| crystal | symmetry | method | result |
|---|---|---|---|
| Li2CuPtO4 | P2/m | r2SCAN+U | calculated band-gap energy 1.69 eV |
| CrRu6Ga5 | Cmmm, No. 65 | r2SCAN | saturation magnetic polarisation J_s 0.079 T; spin polarization at E_F 31 % |
| BaRh4Sb12 | Im-3, No. 204 | r2SCAN+rVV10 | highest ν_NQR(Sb) 49.9 MHz |
| LaIrPdGe2 | P4/nmm, No. 129 | r2SCAN | ΔH_f -0.88 eV atom⁻¹ |